With r²SCAN, we obtain for the Ag_Cu-C_i pair in Cu (Fm3̄m) (supercell of 108 sites, pair distance 4.04 Å, 1 shared host neighbour, C with 6 neighbouring Cu) a change in relaxation volume upon pair formation of -0.2 Å3, a maximum displacement d_max of the host atoms of 0.14 angstrom, an Ag Bader charge of -0.18 e, a shortest silver-copper distance of 2.55 angstrom, an offset Δr(Ag) from the lattice site of 0.02 angstrom and a C Bader charge of -0.93 e.
With r²SCAN, we obtain for the Ti_Ir–O_Ir pair (with O off-center) in Ir (Fm3̄m) (separated by 4.56 Å, their lattice sites by 3.85 Å, no host atom adjacent to both, 3 Ir around O, 108-site supercell) a change in relaxation volume upon pair formation of 0.2 Å3, a maximum displacement d_max of the host atoms of 0.11 angstrom, a Ti Bader charge of 1.58 e, a shortest titanium-iridium distance of 2.69 angstrom, an offset Δr(Ti) from the lattice site of 0.02 angstrom and an O Bader charge of -0.79 e.
With r²SCAN, we obtain for the Si-F pair (Si on Al's site and F off-centre on a vacant Al site) in Al (Fm-3m) (108-site supercell, 3.34 Å apart, on lattice sites 4.88 Å apart, sharing 2 host neighbours, F beside 3 Al) a change in relaxation volume upon pair formation of 0.2 Å3, a maximum displacement d_max of the host atoms of 0.17 angstrom, a Si Bader charge of -1.65 e, a shortest silicon-aluminum distance of 2.74 angstrom, an offset Δr(Si) from the lattice site of 0.10 angstrom and a F Bader charge of -1.04 e.
Calculations on the C_i–C_i defect pair in Ru (P6₃/mmc) (96-atom host supercell, solutes separated by 4.28 Å, no host atom adjacent to both, 6 ruthenium atoms around each carbon) with r²SCAN yield a change in relaxation volume upon pair formation of 0.1 Å3, a maximum displacement d_max of the host atoms of 0.11 angstrom, a C Bader charge of -0.84 e and a shortest carbon-ruthenium distance of 2.00 angstrom.
Calculations on the complex of two aluminum atoms replacing two molybdenum atoms in Mo (Im3̄m) (108-site supercell, pair separation 3.15 Å, lattice-site separation 3.15 Å, 4 common host neighbors) with r²SCAN yield a change in relaxation volume upon pair formation of 0.3 Å3, a maximum displacement d_max of the host atoms of 0.05 angstrom, an Al Bader charge of 1.02 e, a shortest aluminum-molybdenum distance of 2.76 angstrom and an offset Δr(Al) from the lattice site of 0.00 angstrom.
With r²SCAN, we obtain for the Ti-C pair (Ti on Al's site and interstitial C) in CuAl2 (I4/mcm) (θ phase structure, 96-site supercell, 4.62 Å apart, sharing 1 host neighbour, C beside 4 Al) a change in relaxation volume upon pair formation of 0.1 Å3, a maximum displacement d_max of the host atoms of 0.23 angstrom, a Ti Bader charge of 1.11 e, a shortest titanium-copper distance of 2.66 angstrom, an offset Δr(Ti) from the lattice site of 0.13 angstrom and a C Bader charge of -2.62 e.